{"compound": "Ni2AlSi (211) surface", "space_group": "Fm-3m, #225", "system": "spin-restricted", "method": "DFT-r2SCAN", "E_vac − EF [eV]": 4.67}